| formula | system | method | remark | apparent activation energy relative to the gas-phase reactant [eV] |
|---|---|---|---|---|
| reaction Ru(cymene)(tmm)* → Ru(cyclo[C(CH(CH3)2)CHCHC(CH2)CHCH])(tmm)* + H* on Ru(0001) precovered with 1.9 tmm per nm² | 1.59 nm² cell, cymene: p-cymene, tmm: trimethylenemethane | optB88-vdW//rev-vdW-DF2 | the same calculation in rev-vdW-DF2 missed its lab check on clean surfaces' barriers; the barrier may be too high, as the path starts above the reactants' lowest state; any barrier to entering the layer is left out | -0.17 |
| CH3CH2I(ads) → CH3CHI(ads) + H(ads) on acetylacetonate-covered Mo(110) (2.3 ligands/nm²) | 1.75 nm² cell, acac: acetylacetonate | rev-vdW-DF2 | this method missed its lab check on clean surfaces' barriers; the layer has a lower arrangement that the search missed; any barrier to entering the layer is left out | 0.02 |
| the reaction CH3OH* → CH2OH* + H* on Ir(111) precovered with 1.9 (Cp) per nm² | 1.61 nm² cell | rev-vdW-DF2 | this method missed its lab check on clean surfaces' barriers; the layer has a lower arrangement that the search missed; any barrier to entering the layer is left out | 0.19 |